First-principles data

We ran r2SCAN+U+rVV10 on Cs2VIBr5 (I4mm) and found that its average spin moment per V atom including induced moments is 1 μB.

When LaMgGa6 (Pmm2) is calculated with r2SCAN, the mean Bader effective charge QB of La is 1.38 e, the mean Bader effective charge QB of Mg is 1.56 e and the mean Bader effective charge QB of Ga is -0.49 e.

We ran r2SCAN on CrMnIr2 (P4/mmm) and found that its density of states at the Fermi level is 0.76 per eV per atom.

We ran r2SCAN on ScW2Al4 (I4/mmm) and found that its modulus of rigidity is 101 GPa, its Young modulus is 249 GPa, its negative ratio of transverse to axial strain is 0.24, its mass density is 7.49 g/cm^3, its K is 156 GPa and its universal elastic anisotropy (AU) is 0.40.

We ran r2SCAN+rVV10 on tetragonal SrMgSb₂ (P4/nmm) and found that its colour parameter L* is 55, its a* is 1, its b* (CIELAB color) is -15 and its CIELAB chroma is 15.

We ran r2SCAN on orthorhombic RbSb(SO₄)F₂ (Pna2₁) and found that its non-SOC r2SCAN band gap is 5.38 eV.

We ran r2SCAN on La4Ru2Rh (Fdd2) and found that its resistivity–mean free path product along the worst axis is 42.0 ×10⁻¹⁶ Ω m².

We ran r2SCAN on Na4Y3TiS8 (R-3m) and found that its electron band mass is 3.10 m0.

We ran r2SCAN on Y4Pd (I-42d) and found that its magnetization is 0.15 T and its spin polarization of the density of states at the Fermi level is 31 %.

We ran r2SCAN+rVV10 on FrYbS2 (R-3m) and found that its density of states at the Fermi level with spin-orbit coupling is 1.09 per eV per atom.

We ran r2SCAN on orthorhombic La₃MgAl (Cmcm) and found that its heat of formation is -0.21 eV/atom.

We ran r2SCAN on CaPt5Si3 (Cmcm) and found that its density of states at the Fermi level with spin-orbit coupling is 0.33 per eV per atom and its SOC-corrected cohesive energy is 5.46 eV/atom.

When Cs3NaAu2P2 (Pm) is calculated with HSE06, the computed bandgap energy is 1.28 eV.

We ran r2SCAN+rVV10 shifted to the HSE06 gap on CsHgBr2F (P21/m) and found that its photon energy at which the direct absorption coefficient reaches 1 μm⁻¹ is 3.29 eV, its computed absorption threshold measured from the band-gap energy is 0.08 eV, its photon energy at which the direct absorption coefficient reaches 10 μm⁻¹ is 3.94 eV, its α_dir(589 nm) is 0.00 per μm and its theoretical maximum power conversion efficiency of a 0.5 μm thick solar cell from direct absorption is 2.2 %.

We ran r2SCAN on WCrCoIr (Pmmm) and found that its interband contribution to ε2 at 3 eV is 29 and its interband contribution to ε2 at 5 eV is 11.

When orthorhombic KMnHfS₃ (Cmcm) is calculated with r2SCAN, the Drude plasma energy ħΩ_p is 2.18 eV, the Fermi-surface rms average of vF is 4.41 ×10⁵ m/s, the λ × ρ0 is 47.7 ×10⁻¹⁶ Ω m², the minimum plasma frequency is 0.29 eV, the maximum plasma frequency is 3.11 eV and the ρ × λ (best axis) is 24.8 ×10⁻¹⁶ Ω m².